Relaxed structures from a DFT study of the gas-phase abstraction Ru(acac)2(CO)2 + OH → Ru(CH3C(O)CHC(CH2)O)(acac)(CO)2 + H2O; acac: acetylacetonate

They can include metastable forms and fragments. Learned potentials proposed many of the starting structures.

The products' complex (12 C, 15 H, 7 O and 1 Ru atoms, doublet), relaxed in ωB97X-D3(BJ):
35
pbc="F F F"
Ru -0.158 1.426 0.387
C 1.415 -0.887 3.667
H 2.366 -1.416 3.809
H 0.585 -1.6 3.801
H 1.308 -0.088 4.414
C 1.283 -0.312 2.28
O 0.406 0.606 2.173
C 2.085 -0.836 1.248
H 2.786 -1.621 1.531
C 2.064 -0.465 -0.105
C 2.998 -1.148 -1.075
H 3.619 -1.914 -0.594
H 3.646 -0.391 -1.543
H 2.401 -1.608 -1.877
O 1.316 0.42 -0.632
C -2.256 -2.053 -1.011
H -1.369 -1.428 1.656
H -2.267 -2.659 -0.101
H -2.673 -2.451 -1.938
C -1.693 -0.737 -0.977
O -1.217 -0.328 0.155
C -1.709 0.014 -2.174
H -2.145 -0.473 -3.046
C -1.248 1.337 -2.358
C -1.391 1.98 -3.717
H -1.899 2.949 -3.608
H -1.944 1.35 -4.426
H -0.385 2.18 -4.118
O -0.709 2.077 -1.482
C -1.613 2.281 1.219
O -2.505 2.783 1.723
C 0.939 2.932 0.631
O 1.619 3.836 0.774
O -1.537 -2.102 2.344
H -2.117 -1.655 2.971

The reactants' complex (12 C, 15 H, 7 O and 1 Ru atoms, doublet), relaxed in ωB97X-D3(BJ):
35
pbc="F F F"
Ru 0.509 -0.183 -1.445
C 1.587 1.792 2.267
H 1.768 2.853 2.483
H 2.509 1.209 2.397
H 0.831 1.424 2.981
C 1.035 1.585 0.881
O 1.321 0.479 0.333
C 0.218 2.598 0.325
H 0.108 3.511 0.908
C -0.426 2.576 -0.936
C -1.265 3.767 -1.323
H -1.415 3.786 -2.411
H -0.814 4.708 -0.981
H -2.243 3.66 -0.827
O -0.414 1.623 -1.77
C 1.808 -4.001 0.094
H 1.348 -4.738 0.765
H 2.044 -4.476 -0.87
H 2.758 -3.655 0.53
C 0.922 -2.802 -0.147
O 1.396 -1.967 -0.976
C -0.304 -2.71 0.543
H -0.546 -3.53 1.218
C -1.229 -1.66 0.471
C -2.468 -1.702 1.332
H -3.354 -1.54 0.702
H -2.569 -2.649 1.878
H -2.42 -0.871 2.054
O -1.13 -0.619 -0.263
C 2.025 0.332 -2.43
O 2.951 0.651 -3.013
C -0.31 -0.902 -2.978
O -0.821 -1.342 -3.897
O -1.719 1.78 1.357
H -1.69 1.014 0.748
